DFT results

Q: What does r2SCAN+D3(BJ) give for the Se_P defect (next to 2 Cu and 2 Si) in monoclinic CuSi₂P₃ (Cm) (1 in every 15 substituted)?
A: The computed gap between filled and empty levels is 0.000 eV.

Task: estimate the DFT-HSE06 result for the Mg_Ge defect in chalcopyrite cadmium germanium phosphide (1 in every 8 substituted).
Answer: computed gap between filled and empty levels 0.000 eV

Task: estimate the DFT-r2SCAN result for Bi substituting for W (5-fold site) in La2W2O9 (P-1) (1 in 4).
Answer: computed gap between filled and empty levels 0.802 eV

Task: estimate the DD-r2SCANH result for the Cl_Se defect in hexagonal sodium diselenide (NaSe) (P6₃/mmc) (1 in every 16 substituted).
Answer: computed gap between filled and empty levels 1.263 eV, net spin moment of the cell 1 μB and largest spin moment on one atom 0.619 μB

Q: What does GAM give for the P_S defect (next to 3 Cd and 1 Hg) in rhombohedral Cd₃Hg₂Zn₂S₇ (R3m) (with 14.3% phosphorus)?
A: The computed gap between filled and empty levels is 0.000 eV.

Q: What does DFT-HSE06 give for Sb substituting for Te (site 3 of 4) in Zn2SeTe (P3m1) (1 in 12)?
A: The computed gap between filled and empty levels is 0.000 eV.

Task: estimate the DFT-PBEsol result for the Cd_In defect (next to 3 As and 1 Sb) in tetragonal ordered InAs₀.₈₇₅Sb₀.₁₂₅ (I4̄2m) (1 in every 16 substituted).
Answer: computed gap between filled and empty levels 0.000 eV

Q: What does DFT-r2SCAN give for the Al_B defect in tetragonal SrCu₂B₂O₆ (I4/mcm) (1 in every 8 substituted) (remark: not the ground state; doubtful: two programs disagree under PBEsol)?
A: The computed gap between filled and empty levels is 1.045 eV.

Task: estimate the DFT-HSE06 result for a neutral O vacancy in NaNbO3 (R3c) (40-atom cell).
Answer: computed gap between filled and empty levels 0.000 eV and largest spin moment on one atom 0.127 μB

Task: estimate the GAM result for the Cd_Mn defect in cubic TiMnRhSn (F4̄3m) (1 in every 8 substituted) (remark: doubtful: the moment doesn't fit the electron count, so bands are partly filled on this k-mesh).
Answer: computed gap between filled and empty levels 0.000 eV

Q: What does r2SCAN+D3(BJ) give for the v_Pt⁰ defect (site 3 of 3) in trigonal ordered PtS₀.₈Se₁.₂ (P3̄m1) (60 atoms/cell)?
A: The computed gap between filled and empty levels is 0.071 eV.

Q: What does DFT-HSE06 give for the I_Se defect (site 2 of 4) in monoclinic KAsSe₂ (Cc) (1 in every 16 substituted)?
A: The computed gap between filled and empty levels is 0.985 eV, the net spin moment of the cell is 1 μB and the largest spin moment on one atom is 0.253 μB.

Q: What does DFT-PBEsol give for a neutral K vacancy in KNa2Au3As2 (R-3m) (32-atom cell)?
A: The computed gap between filled and empty levels is 0.000 eV.

Task: estimate the DFT-PBEsol result for monoclinic Ag₂HgGeSe₂Te₂ (C2).
Answer: computed gap between filled and empty levels 0.000 eV

Q: What does DFT-HSE06 give for the Si_In defect (site 1 of 7) in monoclinic In₇P₂As₃Sb₂ (Cm) (1 in every 21 substituted)?
A: The computed gap between filled and empty levels is 0.000 eV.

Task: estimate the rev-vdW-DF2 result for the v_Mo⁰ defect (next to 6 S) in trigonal ordered MoS₁.₅Te₀.₅ (P3̄m1) (36 atoms/cell).
Answer: computed gap between filled and empty levels 0.074 eV